Computed values

When hole transport in BaCaZnP2 (No. 36) is calculated with r2SCAN + SOC (remark: The undoped crystal's own electrons and holes change the coefficient by 10 μV/K or more up to 10¹⁸ per cm³ at 900 K, and the second set's often at heavier doping and lower temperature too. Those values hang on the gap, and on giving electrons and holes the same relaxation time. r2SCAN usually makes a gap too narrow. HSE06 gives these bands a gap of 1.18 eV), the peak relaxation-time-normalized power factor at 300 K is 10 ×10¹⁰ W/(m K² s), the peak relaxation-time-normalized power factor at 600 K is 24 ×10¹⁰ W/(m K² s) and the peak relaxation-time-normalized power factor at 900 K is 38 ×10¹⁰ W/(m K² s).
We ran r2SCAN + SOC on holes in SrScO(AsO4) (C2/c) and found that its peak relaxation-time-normalized power factor at 300 K is 33 ×10¹⁰ W/(m K² s), its peak relaxation-time-normalized power factor at 600 K is 43 ×10¹⁰ W/(m K² s) and its peak relaxation-time-normalized power factor at 900 K is 48 ×10¹⁰ W/(m K² s).
We ran r2SCAN + SOC on electron transport in ordered Mg0.5Hg0.5SiP2 (No. 82) and found that its maximum PF/τ at 300 K with a Seebeck coefficient of at least 100 μV/K in magnitude is 6.3 ×10¹⁰ W/(m K² s).
We ran HSE06 + SOC on hole transport in bixbyite Y2O3 and found that its peak relaxation-time-normalized power factor at 300 K is 16 ×10¹⁰ W/(m K² s), its peak relaxation-time-normalized power factor at 600 K is 18 ×10¹⁰ W/(m K² s) and its peak relaxation-time-normalized power factor at 900 K is 19 ×10¹⁰ W/(m K² s).